We ran r2SCAN on Mg4HgS5 (Cmc21) and found that its optical dielectric constant calculated with r2SCAN is 4.36.

We ran r2SCAN on Al2GeS (#122) and found that its TDDFT absorption depth at 30.4 nm is 161.8 nm, its TDDFT absorption depth at 58.4 nm is 50.4 nm, its TD-DFT reflectivity R at λ = 30.4 nm is 0.13 % and its TD-DFT reflectivity R at λ = 58.4 nm is 3.4 %.

When Co (Fm-3m) is calculated with r2SCAN+rVV10, the density is 9.14 g/cm3, the energy relative to competing phases is 8 meV per atom, the cohesive energy is 4.97 eV per atom and the density of states at the Fermi energy is 0.61 per eV per atom. As measured, it has a density of 8.8 g/cm³ (fcc, 298 K) and a cohesive energy of 440 kJ/mol, or 4.56 eV per atom (fcc, heat of atomization at 298 K).

We ran phonons alone in r2SCAN, at 300 K on Zr5O2N (#15) and found that its electron mean free path λ at 300 K (r2SCAN) is 2.6 nm.

When cubic SrTiO3 (#221) is calculated with HSE06, the computed direct band gap is 3.73 eV, the density is 5.16 g/cm3 and the energy relative to competing phases is -35 meV per atom. In the lab, SrTiO3 (Pm-3m) shows a smallest direct gap of 3.75 eV (cubic perovskite) and a density of 5.12 g/cm³ (293 K).

When chalcopyrite-type LiPN2 is calculated with HSE06, the computed direct band gap is 6.05 eV.

When a Tl6TeS2(2-1-13) slab (#157) is calculated with r2SCAN+rVV10, the E_surf is 0.30 J m⁻².

When stranskiite (CuZn2(AsO4)2) is calculated with r2SCAN+U, the maximum on-site magnetic moment is 0.72 μB, the net magnetization is 0.00 T and the E(lowest non-FM order) − E(FM) is -1 meV per magnetic atom.